[GGA-PBEsol] La2CrO6 [I-42m], on the lattice of La2MoO6 (remark: doubtful): mean electron mass = 1.48 m_e
[LAK] 27R-SiC [R3m]: mean electron mass = 0.40 m_e; vs measured: SiC (α, wurtzite, P63mc): electron mass 0.6 m_e
[r2SCAN+rVV10] SbBAs2 [#164]: lowest optical phonon at the zone centre (negative if imaginary) = -28.70 cm⁻¹
[GGA-PBEsol] Tl2SiF6 [Fm-3m], -3% biaxial strain in the (111) plane, other dimensions held: calculated smallest direct gap = 4.701 eV
[GGA-PBE] Ba2NF [P-3m1], +1.5% biaxial strain in the (0001) plane: hole mass (harmonic mean over directions) = 2.542 m_e, energy relative to the unstrained cell = 3.491 meV/atom, mean in-plane stress, positive in tension = 1.641 GPa
[WC] EuGe2-type CaSi2 [P-3m1]: energy of formation = -0.45 eV/atom; vs measured: CaSi2 (C12, R-3m): formation enthalpy -151 kJ/mol, or -0.522 eV/atom (298 K)
[PET-OMat-S (machine-learned potential)] B4AlNP4 [R3m]: shear modulus (Hill average) = 135.5 GPa, Young's modulus (Hill average) = 314.5 GPa, elastic constant C11 = 358.0 GPa, elastic constant C12 = 57.70 GPa, elastic constant C13 = 44.99 GPa, elastic constant C33 = 379.7 GPa
[optB88-vdW] ZnSn3O4 [#99], on the lattice of CdSn3O4: hole mass (harmonic mean over directions) = 1.213 m_e
[GGA-PBE] Ta2Nb4AsP5 [#8], -1% uniaxial strain along [001]: volume = 16.2 Å³/atom
[GGA-PBE] ZrSn3S7Te [#160], on the lattice of TiSn3S7Te: mean distance to the nearest neighbour = 2.612 Å, mean distance from the Zr site to its 6 nearest neighbours = 2.577 Å
[CHGNet 0.3.0 (machine-learned potential)] AlBN2 [#156], -1.2% uniaxial strain along [0001]: volume = 8.2 Å³/atom
[GGA-PBE] Pb2CdSeTe2 [#156], at 3 GPa (remark: doubtful: so small a gap may close between the k-points): calculated band gap = 0.05 eV
[GGA-PBEsol] ZrTiInC [#187]: density of states within about 0.2 eV of the Fermi level = 0.293 states/eV per atom
[GGA-PBE] CuWO3 [#221]: Poisson's ratio (Hill average) = 0.412
[DFT-LDA] CdZn3S3Se [Cm]: calculated band gap = 1.21 eV
[GGA-PBE] CoNiCuAl3 [#6]: density of states within about 0.4 eV of the Fermi level = 0.386 states/eV per atom, spin polarisation near the Fermi level = -7.37 %, largest spin moment on one atom = 0.612 μB
[GGA-PBE] MoTi2N3 [P-3m1] (remark: doubtful): mean distance from the Mo site to its 6 nearest neighbours = 2.186 Å
[r²SCAN] HfCo3 [#166]: density of states within about 0.4 eV of the Fermi level = 0.851 states/eV per atom, spin polarisation near the Fermi level = -75.18 %, largest spin moment on one atom = 1.498 μB
[HSE06@PBE] SnHgSe2, nanosheet (remark: doubtful): ionization energy = 6.02 eV
[PBE+D3(BJ)] Mo2ReS6 [Cm], -3% biaxial strain in the (001) plane: volume = 16.3 Å³/atom
[GGA-PBEsol] Ga3TeSeS, nanosheet, +0.75% biaxial strain in its plane: ionization energy = 5.62 eV
[PBE+D3(BJ)] VSSe [#186]: energy of formation = -0.83 eV/atom
[PET-OMat-S (machine-learned potential)] MnPtO3 [#161] (remark: without LO-TO splitting): top optical phonon = 552 cm-1
[r²SCAN] ordered Nb0.5Ta0.5Al3 [#65]: volume = 15.7 Å³/atom